Computed values

At the HSE06 on r2SCAN+rVV10 geometries level, a CuInP2S6-type monolayer of CuInP2S6 (at -1% biaxial strain, in a form with no polar shift, on the polar form's lattice) (remark: not checked against measurements) shows a relative energy (polar phase taken as zero) of 202.79 meV per 10-atom cell.